Simulation summary

- Br atom transfer from adsorbed WBr5 to the Si-terminated (112) surface of tetragonal WSi2, leaving WBr4*: rev-vdW-DF2 (remark: this method puts whole depositions too far uphill; the surface itself rearranges) energy change of the surface reaction, each species adsorbed on its own -0.63 eV
- interstitial H in amorphous In-Ga-Zn oxide (In:Ga:Zn = 1:2:1), charge +1, as a hydroxyl whose O is bonded to In at 2.17 Å, In at 2.26 Å, Zn at 2.26 Å, with the next O 2.4 Å from H: DFT-r2SCAN (remark: a learned potential made the glass; this method's wavenumbers just missed their lab check) harmonic vibrational frequency of the O-H stretch 3648 1/cm, O–H bond length 0.971 Å, net Bader charge of H 0.58 e
- otherwise hydrogen-covered silicon (110) surface, reaction NH3(g) → NH2* + H* (dissociative adsorption) at two bonded surface atoms (bare Si and bare Si), 1.25 nm² cell: transition-state theory on HSE06-D3(BJ)//r2SCAN+rVV10 with a ωB97M-V cluster correction (remark: r2SCAN+rVV10 missed its lab check on barriers) log10 k (s⁻¹) for barrier crossing from the adsorbed state, 1000 °C 8.6
- WO2(CH3)Cl···Al(CH3)2Cl product complex formed by gas-phase ligand exchange between WO2Cl2 and Al(CH3)3, singlet: ωB97X-D3(BJ) entropy minus the summed entropies of the isolated reactants, all at 1 bar and 298 K -177.0 J/(mol K), r(O–Al) for the extra bond linking the two reactants 1.84 Å, Mayer bond index of the additional O–Al bond joining the two reactants 0.69, sum of Hirshfeld atomic charges Σq over the fragment from reactant 1 -0.07 e
- wurtzite ZnO [P63mc], Si on Zn's site next to a vacancy of Zn, in its lowest form at each charge: DFT-HSE06 (remark: not checked against measurements) relaxation volume ΔV_rel of the +1 charge state, Fermi energy at the valence band edge 0.5 Å3, defect relaxation volume in charge state +1 at E_F = E_CBM 3.1 Å3, strain derivative of the defect formation energy, dE_f/dε, for biaxial tension in the (001) plane, q = +1, E_F at the VBM -37 meV/%, lowest slope of formation energy vs. tensile strain among defect orientations, uniaxial stress along [100], charge +1, Fermi level at the valence band maximum -35 meV/%, maximum strain derivative of the defect formation energy over orientations, uniaxial tension along [100], charge state +1, Fermi level at the VBM 11 meV/%
- gaseous TiHF, name: fluorohydridotitanium: ωB97M-V without VV10//ωB97X-D3(BJ) total dipole moment 3.01 D
- gas-phase dissociation SeH(iPr) → SeH + iPr: PBE0-D3(BJ)//ωB97X-D3(BJ) (remark: not checked against measurements) bond dissociation energy D_0 2.50 eV
- gas-phase reaction CH3CHCHCCH → CH3CHCCCH + H: r2SCAN+rVV10//PBE0-D3(BJ) (remark: not checked against measurements) reaction enthalpy Δ_rH at T = 298 K 387.2 kJ mol⁻¹